Computed values

formula	symmetry	system	method	remark	calculated band gap [eV]	observed
Mg3CdF8	Cmmm	-1.5% biaxial strain in the (100) plane	PBEsol+D3(BJ)	-	4.84	-
orthorhombic Mo2Zr3HfSi4	Immm, no. 71	-	PBEsol+DMFT	-	0.00	-
tetragonal Pb3NiEu	I4mm, no. 107	-	r2SCAN	-	0.00	-
monoclinic Al3In2Sc2N7	Cm, no. 8	-1.6% [010] uniaxial strain	HSE06	-	3.03	-
orthorhombic Ni8Fe3Mn	Fmmm, no. 69	-	EV93	-	0.00	-
Au3Cu7	C2/m	+2.4% uniaxial strain along [100], other dimensions held	HSE06	-	0.00	-
monoclinic C6H4BCl3N2Se	C2/m, no. 12	-	r2SCAN+D3(BJ)	-	1.77	-
orthorhombic SnCdAg2S4	Ama2, no. 40	-	HSE06	-	1.11	-
trigonal CuMg2	P-3m1, no. 164	-	PBEsol	-	0.00	CuMg2 (Fddd): band gap = 0 eV (metallic, no gap)
trigonal Mo3NbSe7Te	P3m1, no. 156	biaxial ε_∥ = +2%, (0001) plane	HSE06+D3(BJ)	-	0.00	-
tetragonal CdBeSiO4	I-4, no. 82	fixed BeCdGeO4 cell	DD-RSH-CAM	-	6.26	-
tetragonal Al2PtRh	P4/mmm, no. 123	-	vdW-DF	-	0.00	-
trigonal elemental selenium	-	-	SCAN+rVV10	doubtful: it relaxed to a cell whose proportions differ from the given one's by over 8%	1.08	band gap = 1.74 eV
CTe2	Cmce	at 2 GPa	HISS	-	0.00	-
orthorhombic Cu3Ni4Co	Cmmm, no. 65	fixed CoNi4Ag3 cell	PBEsol	-	0.00	-
monoclinic C4H14Br2CoN2O6	P2_1/c, no. 14	fixed C4H14Cl2CoN2O6 cell	HSE06	-	4.72	-